DFT results

With PBEsol, we obtain for the (11-20) Zn<sub>2</sub>CdSSe<sub>2</sub> surface (space group P3m1) (6.0 Å film) an electron affinity (EA) of 3.89 eV.
With LDA, we obtain for the (010) Y<sub>2</sub>O<sub>3</sub> surface (space group Pbcn) (8.7 Å film) an electron affinity (EA) of 2.80 eV. As measured, Y2O3 (Ia-3) has an electron affinity of 1.84 eV.
Calculations on the (010) monoclinic Cu<sub>2</sub>GeS<sub>3</sub> surface (16.7 Å film) with HSE06 yield an electron affinity (EA) of 4.37 eV.
With HSE06@PBE, we obtain for a 2D form of AlB<sub>5</sub>N<sub>6</sub> (space group Cm) (2 layers) (remark: doubtful) an electron affinity (EA) of 2.31 eV.